Computed values

crystal & symmetry & case & method & ¹¹B isotropic HFCC [MHz] & A_dip(¹¹B) (A∥ = A_iso + 2A_dip) [MHz] & ¹¹B quadrupolar coupling constant CQ [MHz] & site spin magnetisation (Voronoi-cell integration) [electrons] \\
\hline
BN & F-43m & vanadium (V, which isn't a vacancy) on B's site, charge +1, spin 1/2, about D2d symmetry, nucleus: B with 4 N at 1.55 to 1.57 Å, 4.44 Å from the atom with the most spin, mean of 8 alike & DD-PBE0 on HSE06 geometries & 0.27 & 0.28 & -0.17 & 0.000 \\